Calculated properties

[AM05] GaSnBi₂ intermetallic [Fm3̄m]: density of states within about 0.2 eV of the Fermi energy = 0.616 states/eV per atom
[revTPSS] Mo₂CuCo₅ intermetallic [Amm2] (remark: doubtful: a missing or small moment may come from starting with too little spin, or none): density of states within about 0.2 eV of the Fermi energy = 0.796 states/eV per atom
[DFT (PBEsol)] barium manganese silicide BaMn₂Si₂ [I4/mmm]: density of states within about 0.2 eV of the Fermi energy = 0.769 states/eV per atom, maximum spin magnetic moment on a single atom = 2.496 μ_B
[WC] Cu₂HgGeSeTe₃ [Cm], biaxial ε_∥ = -1.2%, (001) plane: density of states within about 0.2 eV of the Fermi energy = 0.065 states/eV per atom
[r2SCAN meta-GGA] CsKUBr6 [F-43m], +1.5% biaxial strain in the (111) plane, other dimensions held (remark: doubtful: the cells may be in different spin or electronic states, so their differences needn't come from the stated change): density of states within about 0.2 eV of the Fermi energy = 0.564 states/eV per atom, maximum spin magnetic moment on a single atom = 1.970 μ_B, ΔE vs. the undeformed cell = -41.88 meV atom⁻¹, mean biaxial stress (tension positive) = 0.227 GPa
[DFT (PBEsol)] TaNb₂CN₂ [P3̄m1]: density of states within about 0.2 eV of the Fermi energy = 0.421 states/eV per atom
[r2SCAN meta-GGA] Mn7InN2 [P4/mmm]: density of states within about 0.2 eV of the Fermi energy = 0.516 states/eV per atom, spin polarisation in the vicinity of the Fermi level = 27.18 %, maximum spin magnetic moment on a single atom = 3.323 μ_B
[rSCAN] MnAuAg intermetallic [I4mm]: density of states within about 0.2 eV of the Fermi energy = 0.287 states/eV per atom, average v_F = 8.757 10⁵ m/s, spin polarisation in the vicinity of the Fermi level = -7.48 %, maximum spin magnetic moment on a single atom = 3.971 μ_B
[DFT (PBEsol)] strontium nickel oxide SrNi₃O₄ [Cmmm]: density of states within about 0.2 eV of the Fermi energy = 0.676 states/eV per atom, spin polarisation in the vicinity of the Fermi level = -57.44 %, G_VRH = 31.75 GPa, aggregate Young's modulus Y (VRH) = 85.31 GPa, maximum spin magnetic moment on a single atom = 0.710 μ_B, Poisson's ratio (Voigt–Reuss–Hill average) = 0.344
[OFR2] dysprosium cobalt boride DyCo₃B₂ [P6/mmm] (remark: doubtful): density of states within about 0.2 eV of the Fermi energy = 0.606 states/eV per atom
[DFT (PBEsol)] YSe [Fm-3m], on the lattice of YPo: density of states within about 0.2 eV of the Fermi energy = 0.755 states/eV per atom, average v_F = 6.142 10⁵ m/s
[r²SCAN+SOC] BaSn₂ intermetallic [P6/mmm]: density of states within about 0.2 eV of the Fermi energy = 0.501 states/eV per atom
[DFT-LDA] NbWIrCu intermetallic [Pmm2]: density of states within about 0.2 eV of the Fermi energy = 0.598 states/eV per atom, average v_F = 4.374 10⁵ m/s
[DFT (PBEsol)] Pt₅Cu intermetallic [Cmmm], constrained to the Pt₅Au lattice: density of states within about 0.2 eV of the Fermi energy = 1.141 states/eV per atom
[DFT (PBEsol)] Sc₂AsSb [P4/mmm]: density of states within about 0.2 eV of the Fermi energy = 0.149 states/eV per atom, G_VRH = 45.82 GPa, aggregate Young's modulus Y (VRH) = 115.5 GPa, relative energy E_rel (reference: P63/mmc structure) = 57.51 meV atom⁻¹, Poisson's ratio (Voigt–Reuss–Hill average) = 0.260, isotropic aggregate V_P = 5.142 km/s
[r²SCAN+SOC] Ti₂NbAl intermetallic [P4/mmm], constrained to the Ti₂MoAl lattice: density of states within about 0.2 eV of the Fermi energy = 0.953 states/eV per atom, average v_F = 3.688 10⁵ m/s
[DFT-LDA] TiCoGa₂ intermetallic [Cmcm], constrained to the ZrCoGa₂ lattice: density of states within about 0.2 eV of the Fermi energy = 0.624 states/eV per atom
[HSE06+D3(BJ)] TiPt₂S₂Se₄ [P3m1]: density of states within about 0.2 eV of the Fermi energy = 0.155 states/eV per atom
[HSE06 hybrid DFT] Ag3Ga [Pm-3m]: density of states within about 0.2 eV of the Fermi energy = 0.275 states/eV per atom, average v_F = 13.17 10⁵ m/s
[rev-vdW-DF2] HfTi2S4Se2 [P-3m1]: density of states within about 0.2 eV of the Fermi energy = 0.201 states/eV per atom
[DFT (PBEsol)] FePt₂Zn intermetallic [P4/mmm]: density of states within about 0.2 eV of the Fermi energy = 0.475 states/eV per atom, average v_F = 5.596 10⁵ m/s, spin polarisation in the vicinity of the Fermi level = -38.54 %, G_VRH = 88.79 GPa, aggregate Young's modulus Y (VRH) = 234.4 GPa, C11 = 372.8 GPa
[DFT (PBEsol)] iron vanadium silicide FeV₂Si₂ [P4/mbm]: density of states within about 0.2 eV of the Fermi energy = 0.711 states/eV per atom, spin polarisation in the vicinity of the Fermi level = -22.38 %, maximum spin magnetic moment on a single atom = 1.195 μ_B
[WC] Mo₂Al₃ intermetallic [I4/mmm]: density of states within about 0.2 eV of the Fermi energy = 0.518 states/eV per atom
[mBEEF] TiRu2MoN4 [P-3m1], at 12 GPa: density of states within about 0.2 eV of the Fermi energy = 0.775 states/eV per atom